Calculated properties

HSE06 run on orthorhombic Bi3InTe6(110) surface (#36), 9.6 Å film finished: computed E_g (direct) = 1.491 eV
HSE06 run on RbZnP (P-6m2), (11-20) surface, 10.1 Å film finished: computed E_g (direct) = 1.807 eV